Simulation summary

compound & space group & case & theory & remark & result \\
\hline
TiPt$_{8}$ & I4/mmm, tetragonal & (100) face, film 4.1 angstroms in thickness & DFT (r2SCAN) & - & work function 5.34 eV \\
rocksalt PbPo & - & neutral lead on the polonium site, 32-atom supercell & DFT (r2SCAN) & - & mean outward shift of the defect site's first shell of neighbours -0.022 Å; largest shift of a host atom 0.022 Å \\
Pb$_{2}$CdO$_{2}$BrCl & P$\bar{1}$, triclinic & - & optB86b-vdW & doubtful: it includes the strain energy of another functional's geometry & energy of mixing from Pb2CdO2Cl2 and Pb2CdO2Br2 in the C2/m structure 1.756 meV/atom \\
Pd$_{3}$CuGa$_{2}$ & Ibam, orthorhombic & - & MACE-MPA-0 (machine-learned potential) & - & volume 15.2 Å³/atom \\
Cr$_{4}$GeC$_{2}$As & P$\bar{6}$m2, hexagonal & (11$\bar{2}$0) face, film 7.3 angstroms in thickness & DFT-PBEsol & - & surface energy 2.27 J/m2 \\
PbSnSSe & R-3m & (10-10) surface, 4.8 Å film & rMS-RPBEl & doubtful: a label or description may not fit the structure that was computed & ionization energy 4.71 eV \\
SrB2C2 & P4/mbm & (100) surface, 5.4 Å film & HSEsol+SOC & - & computed smallest direct gap 2.327 eV \\
Au$_{5}$Zn$_{2}$Al$_{2}$ & C2/m, monoclinic & (010) face, film 4.4 angstroms in thickness & GAM & - & density of states within about 0.2 eV of the Fermi level 0.311 states/eV per atom \\
IrAl$_{3}$ & P6$_{3}$/mmc, hexagonal & substitutional lithium impurity at the iridium site, 25% Li doping & DFT (r2SCAN) & - & density of states within about 0.4 eV of the Fermi level 0.249 states/eV per atom \\
Mg$_{2}$Mn$_{2}$TeSe$_{3}$ & Fmm2, orthorhombic & - & PBEsol+DMFT & not the ground state & largest lasting moment of a d shell in the paramagnet 4.803 μB; largest instantaneous moment of a d shell 4.823 μB \\
Co$_{3}$Si & Fm$\bar{3}$m, cubic & - & PBEsol+DMFT & - & largest lasting moment of a d shell in the paramagnet 1.604 μB; largest instantaneous moment of a d shell 1.847 μB \\
LaFe$_{2}$Si & R3m, rhombohedral & (11$\bar{2}$0) face, film 5.9 angstroms in thickness & mBEEF & - & net magnetic moment 1.02 μB/atom \\
Pt5NiAs & Pmmm & Sn substituting for As, 1 in 4 & DFT (r2SCAN) & doubtful: the cells may be in different spin or electronic states, so their differences needn't come from the stated change & density of states within about 0.4 eV of the Fermi level 0.675 states/eV per atom; largest spin moment on one atom 1.341 μB \\
CaZnSi & P6$_{3}$/mmc, hexagonal & (11$\bar{2}$0) face, film 10.4 angstroms in thickness & SevenNet-0 (machine-learned potential) & - & surface energy 0.97 J/m2 \\
TaB & Cmcm, orthorhombic & substitutional hafnium impurity at the tantalum site, 1/14 substitution & optB86b-vdW & doubtful: it includes the strain energy of another functional's geometry & substitution energy -0.04 eV \\
Fr$_{4}$Pd$_{2}$SbAs & Amm2, orthorhombic & - & DFT-PBEsol & - & volume 39.1 Å³/atom \\